Formula & Case & Theory & Remark & Result \\
\hline
gas-phase reaction PF3 → PF2 + F & - & optB88-vdW//PBE0-D3(BJ) & - & enthalpy of reaction at 298 K 549.1 kJ mol⁻¹ \\
gas-phase protolysis Cu(acac)2 + HCl → Cu(acac)Cl + Hacac & Hacac: acetylacetone (enol), acac: acetylacetonate & PW6B95-D3(BJ)//ωB97X-D3(BJ) & the same calculation in ωB97M-V missed its lab check on transition metals' reaction enthalpies & ΔH_rxn at 298 K 14.5 kJ mol⁻¹ \\
the gas-phase reaction CF2CO → CF2 + CO & - & r2SCAN+rVV10//PBE0-D3(BJ) & not checked against measurements & enthalpy of reaction at 298 K 51.6 kJ mol⁻¹ \\
gas-phase reaction CH3NHCHCH2 → CH3NH2 + C2H2 & - & RPBE//PBE0-D3(BJ) & not checked against measurements & enthalpy of reaction at 298 K 149.4 kJ mol⁻¹ \\
gas-phase reaction Al(Me-amd)(CH3)2 → Al(CH3)2 + Me-amd & Me-amd: N,N'-dimethylacetamidinate & ωB97M(2)//PBE0-D3(BJ) & not checked against measurements & enthalpy of reaction at 298 K 505.1 kJ mol⁻¹ \\
gas-phase formation of HfH(CH₃O)₃ and BH₂OCH₃ from Hf(CH₃O)₄ and BH₃ via ligand exchange & - & PBE0-D3(BJ)//ωB97X-D3(BJ) & not checked against measurements & ΔH_rxn at 298 K 0.6 kJ mol⁻¹ \\
gas-phase ligand exchange Pt(MeCp)(CH3)3 + AlH(CH3)2 → PtH(MeCp)(CH3)2 + Al(CH3)3 & - & PW6B95-D3(BJ)//ωB97X-D3(BJ) & not checked against measurements & ΔH_rxn at 298 K -56.1 kJ mol⁻¹ \\
gas-phase reaction SiCl(CH3)3 + Si(OH)(OSiH3)3 → Si(OH)(CH3)3 + SiCl(OSiH3)3 & second reactant: a molecular model of a lone silanol; surface modeled: silica & r2SCAN-D4//ωB97X-D3(BJ) & not checked against measurements & ΔH_rxn at 298 K 23.4 kJ mol⁻¹ \\
gas-phase reaction MoH2Cp2 + cyclo[OSiH2OSiH2] → MoH(OSiH2OSiH3)Cp2 & second reactant: a molecular model of a siloxane ring of two Si; surface modeled: silica & PW6B95-D3(BJ)//ωB97X-D3(BJ) & not checked against measurements & ΔH_rxn at 298 K -26.4 kJ mol⁻¹ \\
gas-phase reaction BiH2(NHtBu) → BiH + tBuNH2 & - & ωB97M-V//PBE0-D3(BJ) & not checked against measurements; spin-orbit coupling is treated only roughly & enthalpy of reaction at 298 K -27.4 kJ mol⁻¹; G(products) − G(reactants) at 298 K and 1 bar -69 kJ mol⁻¹; G(products) − G(reactants) at 500 K and 1 bar -97 kJ mol⁻¹; G(products) − G(reactants) at 700 K and 1 bar -124 kJ mol⁻¹ \\
gas-phase reaction GeH3Me → GeH2 + CH4 & - & PBE0-D3(BJ) & not checked against measurements & enthalpy of reaction at 298 K 139.1 kJ mol⁻¹; reaction entropy at 298 K and 1 bar 138 J/(mol K) \\
gas-phase reaction Ir(acac)(cod) → Ir(CH3)(cod) + CH3C(O)CHCO & acac: acetylacetonate, cod: 1,5-cyclooctadiene & rev-vdW-DF2//PBE0-D3(BJ) & not checked against measurements & enthalpy of reaction at 298 K 296.4 kJ mol⁻¹ \\
gas-phase reaction Ta(NEt2)5 → Ta(NHEt)(NEt2)4 + C2H4 & - & r2SCAN-D4//PBE0-D3(BJ) & not checked against measurements & enthalpy of reaction at 298 K 65.8 kJ mol⁻¹ \\
gas-phase reaction GeH3(SiH3) → GeH2 + SiH4 & - & r2SCAN-D4//PBE0-D3(BJ) & not checked against measurements & enthalpy of reaction at 298 K 181.9 kJ mol⁻¹ \\
the gas-phase reaction SiMe2Cl2 + NH3 → SiMe2Cl(NH2) + HCl & - & ωB97M(2)//PBE0-D3(BJ) & - & enthalpy of reaction at 298 K 36.1 kJ mol⁻¹ \\
gas-phase formation of Zr(NH₂NH)F₃ and HF from ZrF₄ and N₂H₄ by protonolysis & - & r2SCAN-D4//ωB97X-D3(BJ) & the same calculation in ωB97M-V missed its lab check on transition metals' reaction enthalpies & ΔH_rxn at 298 K 63.2 kJ mol⁻¹ \\